| Compound | Space group | Method | E<sub>g</sub> (r2SCAN+SOC) [eV] |
|---|---|---|---|
| orthorhombic HgPtCa<sub>2</sub>As<sub>2</sub> | Pmmn | r²SCAN with spin-orbit coupling | 0.00 |
| orthorhombic Nb<sub>2</sub>TaLiN<sub>4</sub> | Pnn2 | r²SCAN with spin-orbit coupling | 0.00 |